First-principles data

- Nb3Fe20B6 (Fm-3m, #225), (1 0 0) facet: r2SCAN meta-GGA surface energy 2.8 J m⁻²
- CaZnSe2 (Pmn2_1, #31), (1 1 1) facet: r2SCAN+rVV10 surface energy 0.6 J m⁻²